According to r2SCAN on r2SCAN+rVV10 geometries, a free-standing (111) film of 5 cation layers cut from polar orthorhombic (Pca21) ZrO2 (polar axis c, with 1 H2O taken up on each face per 46 Å² cell) (remark: not checked against measurements; includes the effect of the field from its faces' net charge; it may have no barrier to the lower form; only metastable) has a slab energy in excess of the bulk crystal and free H2O at 0 K, divided by the total area of both surfaces of 0.812 J m-2 and an energy with respect to the bulk monoclinic (P21/c) phase and isolated H2O at 0 K of 281.8 meV per cation. According to LDA on r2SCAN+rVV10 geometries, a slab model of the tetragonal Hf0.5Zr0.5O2 (001) surface (P42/nmc, free-standing, 6 cation layers) (indexing cell: 3.6 × 3.6 × 5.2 Å, cation order: alternating Hf/Zr planes, HF coverage: 1 per 26 Å² cell on each face) (remark: not checked against measurements; the film left that phase as it relaxed, and what it became depends on the search) has a slab energy in excess of the bulk crystal and free HF at 0 K, divided by the total area of both surfaces of -0.066 J m-2, an energy with respect to the bulk monoclinic (P21/c) phase and isolated HF at 0 K of 66.9 meV per cation and a reaction energy per HF taken up by the bare film (negative if exothermic) of -2.832 eV. According to r2SCAN+rVV10, a freestanding (101)-oriented HfO2 thin film 8 cation layers thick, cut from the ferroelectric orthorhombic Pca2_1 phase (polar c axis, coverage of 4 H2O per 36 Å² on each face) (remark: not checked against measurements; includes the effect of the field from its faces' net charge; it may have no barrier to the lower form; only metastable) has a slab energy in excess of the bulk crystal and free H2O at 0 K, divided by the total area of both surfaces of -0.286 J m-2, an energy with respect to the bulk monoclinic (P21/c) phase and isolated H2O at 0 K of -36.4 meV per cation and an excess energy over the most stable geometry identified for the same slab of 4 meV per cation. At the r2SCAN on r2SCAN+rVV10 geometries level, an isolated Al2O3(001) slab of 6 cation layers built from the θ phase (C2/m) (lattice allowed to relax in the film plane, areas evaluated as cut, nothing adsorbed, axes of the 11.8 × 2.9 × 5.6 Å cell) (remark: not checked against measurements; the film left that phase as it relaxed, and what it became depends on the search) shows a surface excess energy per unit area relative to the parent crystal, averaged over both sides of 1.998 J m-2, an energy relative to the bulk α (corundum, R-3c) phase of 409.7 meV per cation and a magnitude of the vacuum-level step across the film of 0.01 eV.